{"formula": "ligand dissociation Ir(C2H4)(acac)* → acac* + Ir(C2H4)* on the (211) facet of Ir", "case": "acac: acetylacetonate", "xc": "rev-vdW-DF2", "remark": "this method missed its lab check", "activation barrier from the adsorbed reactant [eV]": 0.40}
{"formula": "HCN* → CN* + H* on C49 TiSi2(021) (Si-terminated, a < c < b setting)", "xc": "RPBE//rev-vdW-DF2", "activation barrier from the adsorbed reactant [eV]": 1.05, "energy of the transition state relative to the gas-phase reactant [eV]": -0.07}
{"formula": "reaction Al(Me-amd)(CH3)2* → Al(Me-amd)(CH3)* + CH3* on Ru(0001)", "case": "Me-amd: N,N'-dimethylacetamidinate", "xc": "r2SCAN+rVV10//rev-vdW-DF2", "remark": "the same calculation in rev-vdW-DF2 missed its lab check; a bond is so stretched that an adsorbate may be little more than its pieces", "activation barrier from the adsorbed reactant [eV]": 0.15}
{"formula": "C2H6(ads) → 2 CH3(ads) on Rh(211)", "xc": "optB88-vdW//rev-vdW-DF2", "remark": "the same calculation in rev-vdW-DF2 missed its lab check", "activation barrier from the adsorbed reactant [eV]": 1.48, "energy of the transition state relative to the gas-phase reactant [eV]": 1.06}
{"formula": "reaction acac* → CH3C(O)CHC(CH2)O* + H* on Sc/Si-terminated ScSi(010) (axes c < a < b)", "case": "acac: acetylacetonate", "xc": "r2SCAN+rVV10//rev-vdW-DF2", "remark": "the same calculation in rev-vdW-DF2 missed its lab check; the program warned about an electronic state", "activation barrier from the adsorbed reactant [eV]": 0.70}
{"formula": "reaction Ta((CH3)3CN)(N(CH3)2)(NH2)* → Ta((CH3)3CN)(N(CH3)2)* + NH2* on N-terminated ε-TaN(10-11)", "xc": "rev-vdW-DF2", "remark": "this method missed its lab check", "activation barrier from the adsorbed reactant [eV]": 0.93}
{"formula": "acetylacetonate dissociation into CH3C(O)CC(CH3)O and H on the Al/Ni-terminated (110) surface of NiAl", "case": "acac: acetylacetonate", "xc": "optB88-vdW//rev-vdW-DF2", "remark": "the same calculation in rev-vdW-DF2 missed its lab check", "activation barrier from the adsorbed reactant [eV]": 0.75}
{"formula": "SiHCl2_ads → SiCl2_ads + H_ads on silicon-terminated CoSi2(111)", "xc": "optB88-vdW//rev-vdW-DF2", "remark": "the same calculation in rev-vdW-DF2 missed its lab check", "activation barrier from the adsorbed reactant [eV]": 0.40}
{"formula": "Al/Ir-terminated IrAl(110): AlH3(N(CH3)3)* -> AlH2(N(CH3)3)* + H*", "xc": "RPBE//rev-vdW-DF2", "remark": "it probably has a faster way to split", "activation barrier from the adsorbed reactant [eV]": 0.15, "energy of the transition state relative to the gas-phase reactant [eV]": -2.60}
{"formula": "bond scission of adsorbed Mo(PF3)5 that gives Mo(PF3)4* and PF3* on Si-terminated MoSi2(112) with the tetragonal crystal structure", "xc": "optB88-vdW//rev-vdW-DF2", "remark": "the same calculation in rev-vdW-DF2 missed its lab check", "activation barrier from the adsorbed reactant [eV]": 1.29}
{"formula": "*Mo(CH3)Cl2 → *Mo(CH3)Cl + *Cl over Mo(110)", "xc": "RPBE//rev-vdW-DF2", "remark": "the top lies below the separated reactants or products", "activation barrier from the adsorbed reactant [eV]": -0.03}
{"formula": "CH3C(O)CHC(O)O* fragmentation step giving CH3C(CH)O* + CO2* on an Cu(111) slab", "xc": "RPBE//rev-vdW-DF2", "activation barrier from the adsorbed reactant [eV]": 0.63}